Simulation summary

## InGaZnO4 (amorphous, quench rate = 3 K/ps), O atom (bonded to 1 In, 1 Ga and 2 Zn; 2.74 Å from the defect) at an O vacancy holding one H (charge +1; as H on metal; the missing O was bonded to 2 Ga and 1 Zn; nearest metals Ga at 1.8 Å, Ga at 2.0 Å, Zn at 2.7 Å, Zn at 2.9 Å and Zn at 3.2 Å)
LAK on r²SCAN geometries results
remark: such values missed their lab check; a learned potential made the glass; the sign means little, as η is near 1
C_Q(¹⁷O): 2.46 MHz